According to CCSD(T)//ωB97X-D3(BJ), the gas-phase dissociative electron attachment e⁻ + Ga(GeH3)Cl2 → Ga(GeH3)Cl + Cl⁻ (remark: not checked against measurements) has a thermodynamic threshold (T = 0 K) of 0.75 eV.
At the r²SCAN+rVV10 level, the etch step (*O)2Si(OH)2 + H2O(g) + H2O(g) → (*O)Si(OH)3 + *OH + H2O(g) (H2O breaking the Si-O back bond, with a second H2O as the proton's relay) on α-quartz SiO2(0001) with 9.7 geminal silanols per nm² (1.44 nm² cell) shows a length of the newly formed Si–O bond in the product of 1.65 Å and a length of the newly formed O–H bond in the product of 0.97 Å.
According to r²SCAN+rVV10, a full inhibitor layer of imidazole (bound by imidazole → C3H3N2* + ½ H2) on bare Cu(111) (1.48 nm² cell, 6.1 molecules per nm²) has a largest pinhole diameter after desorption of the least strongly bound molecule of 2.4 Å, a fraction of surface area covered by the molecules' vdW spheres of 0.98, a D<sub>max</sub> of the openings in the layer of 0.5 Å and a mean h<sub>top</sub> of the molecules, measured from the surface of 4.9 Å.
According to HISS, hydrogen interstitial near the heterointerface of an amorphous Al<sub>2</sub>O<sub>3</sub> film on amorphous InGa<sub>3</sub>Zn<sub>2</sub>O<sub>8</sub> (3.0 Å from interface 2 in a-InGa<sub>3</sub>Zn<sub>2</sub>O<sub>8</sub>, bonded to 1 O for q = +1 and to 1 Ga + 1 In for q = -1) (remark: one site in one model; a metastable level in HSE06; not converged with the cell's size; the same calculation in HSE06 missed its lab check) has a 0/-1 CTL referenced to the VBM of amorphous InGa<sub>3</sub>Zn<sub>2</sub>O<sub>8</sub> of 1.00 eV.
At the rev-vdW-DF2 with spin-orbit coupling level, a stack of α-In2Se3-type Ga2Se3 (fourfold side up), α-In2Se3-type Ga2Se3 (fourfold side down) and α-In2Se3-type Ga2Se3 (fourfold side down) (bottom to top) in AcBbA BcCaB CaAbC stacking (stacking listed bottom to top, anions in uppercase) (remark: not checked against measurements; rough, as the gap is nearly or fully closed; a negative gap means that bands overlap) shows a calculated bandgap energy of -0.03 eV.
According to r²SCAN-D4//ωB97X-D3(BJ), the gas-phase ion-pair formation e⁻ + TiH(NHMe)3 → Ti(NHMe)3⁺ + H⁻ + e⁻ (remark: not checked against measurements) has a thermodynamic threshold (T = 0 K) of 7.76 eV.
At the HSE06 on r²SCAN geometries level, SnO2 (P42/mnm) with Zr on 6.25% of the Sn sites (1.7×10²¹ cm⁻³) (periodic array of neutral dopants, at the undoped r2SCAN lattice, no spin-orbit coupling) (remark: not checked against measurements) shows a host-band free-carrier density normalised to the dopant density of 0.00, a calculated band gap E<sub>g</sub> of the undoped host of 2.827 eV and a calculated bandgap from the top of the filled bands to the bottom of the empty bands in the doped cell, on the sampled k-mesh of 3.103 eV.
According to ωB97M-V/C-PCM//B3LYP-D4 with no outer waters, the aqueous ligand substitution [Ge(H<sub>3</sub>SiO<sub>4</sub>)(OH)<sub>3</sub>] + H<sub>4</sub>SiO<sub>4</sub> → [Ge(H<sub>3</sub>SiO<sub>4</sub>)<sub>2</sub>(OH)<sub>2</sub>] + H<sub>2</sub>O (ligand, in any protonation state: silicate) (remark: not checked against measurements, and ωB97M-V/SMD's mean absolute error on binding constants is 8.1 log units) has a log K<sub>eq</sub> at 25 °C of 0.8.
According to ωB97M-V//r²SCAN+rVV10, the etch step *Zr + *OH + HF(g) → *Zr-F + H2O(g) (HF turning OH into H2O) on hydroxylated monoclinic ZrO<sub>2</sub>(001) surface bearing 7.5 bridging OH/nm² (surface unit cell of 1.07 nm²) (remark: not checked against measurements; other bonds change too) has an overall reaction energy at the most favorable site found, separated reactants to separated products of -0.46 eV.
According to r²SCAN+rVV10//rev-vdW-DF2, Al(C<sub>2</sub>H<sub>5</sub>)<sub>2</sub>(ads) on Al<sub>3</sub>Ta(110) with Al termination (remark: the same calculation in rev-vdW-DF2 missed its lab check) has a formation energy with Al(s), CH<sub>4</sub>(g) and H<sub>2</sub>(g) as reference states of 2.38 eV.
According to PBEsol + Landauer transport, H segregated to the Σ3 (112)[1-10] coherent twin STGB in body-centred cubic Mo (interstitial solute, N/A = 1.37 nm⁻²) (remark: the same calculation in r2SCAN missed its lab check on pure metals' clean boundaries) has a RA_doped − RA_clean of 0.003 fΩ m², an area-specific resistance of 0.645 fΩ m², a mean probability of electron backscattering at the interface of 44.4 % and an area-normalised Landauer conductance, G/A of 0.6892 ×10¹⁵ S/m².
According to ωB97M-V/SMD//B3LYP-D4, the hydrolytic cleavage of the Si–N bond of Si(OH)<sub>2</sub>-NH in the cyclic silicon nitride cluster Si(OH)<sub>2</sub>NH(SiH<sub>2</sub>NH)<sub>3</sub> by aqueous acid (H<sub>3</sub>O⁺) (associative attack at 1 molar etchant, with 3 more water molecules included explicitly) (remark: this method missed its lab check; in ωB97M-V/SMD it lies below a neighboring minimum, so is no barrier from that side) has a G<sub>rel</sub> of the 2nd TS (H transfer, 25 °C, reference: reactants at infinite separation) of 38.2 kJ/mol and a free energy of the third transition state (Si-N bond breaking) with respect to the isolated reactants at 25 °C of 39.9 kJ/mol.
At the HSE06 hybrid DFT level, trigonal Ti<sub>3</sub>O (P312) (geometry optimized at the r²SCAN level) shows an a-axis ρ₀λ figure of merit in the constant-mean-free-path approximation of 46.2 ×10⁻¹⁶ Ω m², a product of bulk resistivity and electron mean free path for current along c, with constant mean free path of 26.4 ×10⁻¹⁶ Ω m² and a resistivity × mean free path (constant MFP, based on direction-averaged conductivity) of 37.0 ×10⁻¹⁶ Ω m².
At the r²SCAN+rVV10 level, P42/nmc tetragonal HfO<sub>2</sub> containing 3.12% tin on the metal sites (relaxed lattice parameters and positions (zero stress), one Hf<sub>31</sub>SnO<sub>64</sub> SQS, no configurational averaging) (remark: not checked against measurements) shows a pseudocubic short-axis length of 5.048 Å, an intermediate pseudocubic lattice constant of 5.048 Å and a longest cell edge in the pseudocubic setting of 5.184 Å.
At the transition-state theory with Eckart tunneling on ωB97M-V//ωB97X-D3(BJ) level, BCl<sub>3</sub> + BH<sub>3</sub> → BHCl<sub>2</sub> + BH<sub>2</sub>Cl (gas-phase ligand exchange) (remark: not checked against measurements; overstated, as the saddle lies below the reactants) shows a log10 rate constant (cm3 molecule-1 s-1, 100 °C, high-P limit) of -12.3, a log10 rate constant (cm3 molecule-1 s-1, 200 °C, high-P limit) of -12.4, a log10 rate constant (cm3 molecule-1 s-1, 300 °C, high-P limit) of -12.4 and a log10 rate constant (cm3 molecule-1 s-1, 400 °C, high-P limit) of -12.4.
At the r²SCAN with semicore states level, an O atom (bonded to 3 In and 1 Zn at 1.92 to 2.24 Å) in amorphous oxide with a metal composition of In:Ga:Zn = 4:1:1 (melt-quench model no. 4, without defects) (remark: such values missed their lab check; a learned potential made the glass) shows a NQCC C_Q for ¹⁷O of 2.53 MHz.
According to GGA-PBEsol, randomly distributed substitutional Ge on Si sites in cubic cobalt monosilicide (P2<sub>1</sub>3) (defect-to-lattice-site ratio 12.0:100, corresponding to 24% of the silicon positions) has a ρ of 7.45 g cm⁻³ and a ΔV/V<sub>0</sub> vs. the defect-free crystal with equal site count (uncertainty ≥ 0.5 percentage points) of 3.2 %.
According to HISS, a two-Si-backed N dangling-bond trap near Si<sub>3</sub>N<sub>4</sub> on polar-face Al<sub>0.25</sub>Ga<sub>0.75</sub>N (1.8 Å into the amorphous Si3N4 from interface 2, the N face, (000-1), of Al0.25Ga0.75N against Si3N4, total charge 0, reaction: among the atoms of N• + H2, a step that breaks N-H and N-H and forms N-Si, N-H and Si-H) (remark: one path at one site in one model; the dangling bond's spin starts on another atom; not checked against measurements) has an E<sub>IS</sub> − E(DB⁰) − E(H<sub>2</sub>, gas) of -2.36 eV and a ΔE<sub>rxn</sub> (separated reactants → separated products) of -0.26 eV.
According to RPBE//r²SCAN+rVV10, the reaction Al(HCOO)3* → Al vacancy + Al(HCOO)3(g) at a top Al atom (originally bonded to 2 O and 2 F) on F-covered amorphous Al<sub>2</sub>O<sub>3</sub> (7.2 F atoms/nm²) (surface unit cell of 1.11 nm²) (remark: not checked against measurements; one patch of a glass that a learned potential made; the surface is metastable, as it has a lower form) has an energy cost of releasing the etch product from the surface into the gas phase of 1.52 eV.
According to B2GP-PLYP-D3(BJ)//ωB97X-D3(BJ), the GaO + OH dissociation channel of the isolated GaO(OH) molecule (remark: not checked against measurements) has a ΔE<sub>diss</sub>(0 K) of 3.98 eV.
At the PBEsol on HSE06 geometries level, Vac<sub>Ga</sub>-F<sub>i</sub> in gallium(III) nitride (charge +1, spin 3/2, about C3v symmetry, nucleus: Ga with 4 N at 1.93 to 1.94 Å, 1.93 Å from the atom with the most spin, mean of 3 alike) (remark: a state with opposed spins is lower; the ground state is unsure) shows a nuclear quadrupole coupling constant (NQCC) of gallium-69 of 9.29 MHz and a local spin population from Voronoi analysis of 0.002 electrons.
According to PBEsol on HSE06 geometries, interstitial Fe next to interstitial H in diamond cubic Si (Fd-3m) (charge 0, spin 3/2, about Cs symmetry, nucleus: Si with 4 Si at 2.36 to 2.39 Å, 2.94 Å from the atom with the most spin) has a local spin population from Voronoi analysis of 0.004 electrons.
At the r²SCAN+rVV10 level, the reaction Si-O + HCl → Si-Cl + H-O of one molecule with one Si-O bond in Si<sub>36</sub>O<sub>75</sub>H<sub>6</sub> model of amorphous SiO<sub>2</sub> with a 1:6 OH-to-Si ratio (for one representative 1.64 Å Si–O bond, attacked Si coordinated by 4 O, leaving O by 2 Si, Si–O–Si angle 132°) (remark: barely checked against measurements; the glass is a bond-switching model; probably about 0.2 eV too low, to judge by coupled cluster on molecules; the highest of 2 saddles; includes a lasting rearrangement of the glass) shows a transition state energy E<sub>TS</sub> (referenced to the free gas and pristine glass) of 1.64 eV.
At the r2SCAN meta-GGA level, the 11 non-hydroxyl O atoms (those within 4 Å of the defect) at interstitial H (charge +1; as a hydroxyl; nearest metals Zn at 2.4 Å, Zn at 2.4 Å, Zn at 2.4 Å, Ga at 2.4 Å and In at 2.7 Å) in low-density amorphous InGaZnO<sub>4</sub> (5.53 g/cm³) (remark: not checked against measurements; a learned potential made the glass; without the cell's charged background, about 0.2 eV higher per unit of positive charge) shows an average initial-state O 1s core-level binding energy shift relative to the same atoms in the defect-free structure of 0.11 eV.
According to r²SCAN+rVV10, Ga-Ta co-doped Pbcn Hf<sub>0.5</sub>Zr<sub>0.5</sub>O<sub>2</sub> (3.12 cat.% Ga, 3.12 cat.% Ta) (relaxed lattice parameters and positions (zero stress), one Hf<sub>15</sub>Zr<sub>15</sub>GaTaO<sub>64</sub> SQS, no configurational averaging) (remark: not checked against measurements) has an energy relative to the polar o-phase (Pca2_1) of 65.7 meV per formula unit.
At the r²SCAN+rVV10 level, Pt on Mo's site in 2H-MoS2 (P63/mmc) shows a nearest-neighbor Pt-S distance (charge state +1) of 2.31 Å, a distance of the Pt atom from the lattice site, charge +1 of 0.52 Å, a nearest-neighbor Pt-S distance (charge state -2) of 2.31 Å and a distance of the Pt atom from the lattice site, charge -2 of 0.64 Å.
According to B3LYP-D4/C-PCM, SiF<sub>2</sub>-Si bond cleavage on model Si(100) (edge of a Si10 cage, H caps, etching species: HF, solvent: water) (associative attack at 1 molar etchant, with 3 more water molecules included explicitly) (remark: this method missed its lab check; B3LYP-D4 and ωB97M-V disagree, so the saddle may be misplaced) has a Gibbs energy change at 25 °C on going from the structure at the foot of the ωB97M-V barrier to the one at its top of 93.8 kJ/mol.
According to HSE06 hybrid DFT, the Se<sub>P</sub> defect in indium(III) phosphide (chemical potentials referenced to the elemental phases) (remark: not checked against measurements) has a formation energy (E<sub>F</sub> = E<sub>g</sub>/2) of -0.69 eV, a favored charge state for the Fermi level at the gap center of 1 e and a formation energy at the VBM for charge state +1 of -1.40 eV.
According to scalar-relativistic r²SCAN, an isolated pair of neutral Ni and Te atoms (lowest electronic state found) has a HOMO energy at 0.7 Å of -6.93 eV, a HOMO energy at 0.8 Å of -6.47 eV, a HOMO energy at 0.9 Å of -6.82 eV, a HOMO energy at 1 Å of -6.05 eV, a HOMO energy at 1.1 Å of -5.66 eV and a HOMO energy at 1.2 Å of -5.29 eV.
At the RPBE ΔSCF on r²SCAN+rVV10 geometries level, a surface Co atom (bonded to 9 Co, and to Ru of the adsorbate; 0.1 Å below the adsorbate-free surface's top heavy atom) beside the adsorbed product of the step Ru(dmbd)(CO)3 → Ru(dmbd)(CO)2* + CO* (dmbd = 2,3-dimethylbutadiene) on uncovered (0001) face of cobalt (surface coverage 1.19 nm⁻²) (remark: its lab check passed, but had no case like this; the product may have lower forms; about the mean of a spin-split line) shows a Co 2p3/2 chemical shift referenced to the substrate's own Co 2p3/2 line of -0.04 eV.
According to HSE06 hybrid DFT, the Vac<sub>O</sub> defect in bixbyite yttria (most stable configuration of each charge state) (remark: not checked against measurements) has a relaxation volume at charge +2, Fermi level at the top of the valence band of 3.3 Å^3, a V<sub>rel</sub> (q = +2, E<sub>F</sub> = CBM) of 12.6 Å^3, a (dE_f/dε_∥)_min over orientations, (001) biaxial strain, tension positive, q = +2, E<sub>F</sub> = E<sub>VBM</sub> of -37 meV/%, a (dE_f/dε_∥)_max over orientations, (001) biaxial strain, tension positive, q = +2, E<sub>F</sub> = E<sub>VBM</sub> of -26 meV/%, a dE_f/dε for uniaxial stress ∥ [110] (ε > 0 in tension, q = +2, E<sub>F</sub> = E<sub>VBM</sub>, min. over orientations) of -36 meV/% and a maximum strain derivative of the defect formation energy over orientations, uniaxial tension along [110], charge state +2, Fermi level at the VBM of 11 meV/%.
According to transition-state theory on r²SCAN+rVV10 (no better than guessing on published processes), the initial uptake of MoO2Cl2 after the inhibitor butanal (100 Pa; a full layer wherever it stays) on bare W(110) vs. a-HfO<sub>2</sub> (6.7 OH/nm²) (p<sub>precursor</sub> = 10 Pa) (remark: this method missed its lab check on sticking probabilities; first steps on ideal surfaces, not a film's selectivity; one patch of a glass that a learned potential made; this approach missed its lab check on selectivity; uptake on HfO2 is rough; uptake on W(110) may be too high) has a lg of the substrate-to-substrate uptake rate ratio, W(110) divided by HfO<sub>2</sub>, T = 250 °C of 0.0.